First-principles data

Within PBEsol, the (100) surface plane of La$_3$Pb$_7$ intermetallic (Cmmm, #65) (9.5 Å thick layer) is found to have an E$_{vac}$ − E$_F$ of 3.55 eV. Within r²SCAN, Li-site Mn in LiSr$_3$SbO$_6$ (R$\bar{3}$c, #167) (sublattice concentration 1/4) is found to have a substitution energy of 3.03 eV. Within PBEsol+D3(BJ), neutral antisite Si on the Ge sublattice (site 1 of 2) in ordered Ge$_{0.5}$Sn$_{0.25}$Si$_{0.25}$O$_2$ (P1, #1) (pure-element reservoirs, 36-atom supercell) (remark: doubtful: it includes the strain energy of another functional's geometry) is found to have a defect formation enthalpy ΔH$_f$ of -3.43 eV. Within PET-OMat-S (machine-learned potential), tantalum monocarbide (TaC) (P6$_3$mc, #186) is found to have an E$_{form}$ of -0.10 eV/atom. Experimentally, TaC (Fm-3m) has a formation enthalpy of -143.6 kJ/mol (298 K). Within PET-OMat-S (machine-learned potential), the (11-20) surface of HfMoN2 (P-6m2) (7.2 Å film) is found to have a γ$_{surf}$ of 1.37 J m-2. indium carbide (InC) (P6$_3$/mmc, #194) was studied in r²SCAN, where its electronic density of states near the Fermi level (within about 0.2 eV) equals 0.426 states/eV per atom and its average v$_F$ equals 6.330 10⁵ m/s. Within MACE-MPA-0+D3(BJ) (machine-learned potential), scandium gallium oxide (ScGaO$_3$) (C2/m, #12) is found to have a compression modulus of 154 GPa. C-site S (site 4 of 4) in tantalum molybdenum carbide (TaMo$_2$C$_3$) (P$\bar{6}$m2, #187) (4.17% S doping) was studied in optB88-vdW, where its electronic density of states near the Fermi level (within about 0.4 eV) equals 0.368 states/eV per atom. Within r²SCAN, the (010) surface plane of mercury zinc telluride (Hg$_2$ZnTe$_3$) (Imm2, #44) (6.9 Å thick layer) is found to have a γ$_{surf}$ of 0.18 J m-2. Within PBEsol, the (11$\bar{2}$0) surface plane of strontium cadmium tin hydride (SrCdSnH$_2$) (P3m1, #156) (7.1 Å thick layer) is found to have a CBM depth below vacuum of 3.74 eV. A neutral Zn monovacancy in ZnCd$_2$SSe$_2$ (Cm, #8) (pure-element reservoirs, 30-atom supercell) was studied in PBE, where its defect formation enthalpy ΔH$_f$ equals 3.46 eV. ordered In$_{0.2}$Ga$_{0.8}$P (Imm2, #44) was studied in PBE, where its effective mass of electrons equals 0.09 m_e. ordered Si$_{3.5}$Ge$_{1.5}$C$_2$ (Imm2, #44) was studied in PBEsol, where its E$_{form}$ equals 0.13 eV/atom. The (110) surface plane of gupeiite (triiron silicide) (4.0 Å thick layer) was studied in PBE, where its γ$_{surf}$ equals 2.17 J m-2. ordered Zn$_{0.25}$Cd$_{0.25}$Hg$_{0.5}$S$_{0.75}$Se$_{0.25}$ (Pmm2, #25) was studied in Stillinger-Weber (force field), where its compression modulus equals 64 GPa. A neutral Si monovacancy in dinickel silicide (Ni$_2$Si) (Pnma, #62) (supercell of 24 atoms) was studied in PBEsol, where its electronic density of states near the Fermi level (within about 0.4 eV) equals 0.482 states/eV per atom. tungsten molybdenum nitride (W$_2$MoN$_3$) (P$\bar{6}$m2, #187) was studied in SevenNet-l3i5 (machine-learned potential), where its E$_{form}$ equals -0.19 eV/atom. Li$_2$Ag$_2$SO (Immm, #71) was studied in PBEsol, where its hole effective mass m$_h$* harmonically averaged over directions equals 0.926 m_e. O-site F in zinc chromite (ZnCr$_2$O$_4$) (I4$_1$/amd, #141) (sublattice concentration 1/16) was studied in PBE0, where its calculated largest energy gap near the Fermi level equals 2.866 eV and its calculated energy gap between occupied and unoccupied states equals 0.000 eV. Neutral antisite Zr on the Sr sublattice in ordered SrZr$_{0.5}$Ti$_{0.5}$O$_3$ (I4/m, #87) (supercell of 40 atoms) was studied in r²SCAN, where its total spin magnetic moment of the cell equals 2 Bohr magnetons and its maximum atom-resolved spin moment equals 0.518 Bohr magnetons. Within r²SCAN, B1 aluminum nitride (remark: doubtful: it includes the strain energy of another functional's geometry) is found to have an E$_{form}$ of -1.52 eV/atom. Experiment gives AlN (hexagonal, P63mc) a formation enthalpy of -318.6 kJ/mol. Within PBE+D3(BJ), a sheet of InGaSe2 (P63mc) (2 layers) (remark: doubtful) is found to have a CBM depth below vacuum of 4.72 eV. Cd substituting for Pd in PtPdSi2 (P21/m) (under -3% of biaxial strain in the (010) plane (on the ordered crystal's own axes), 1 in 8) was studied in r²SCAN, where its electronic density of states near the Fermi level (within about 0.4 eV) equals 0.239 states/eV per atom. A neutral P vacancy in GaAlNP (Pmm2) (32-atom cell) was studied in PBEsol (remark: doubtful), where its electronic density of states near the Fermi level (within about 0.4 eV) equals 0.150 states/eV per atom.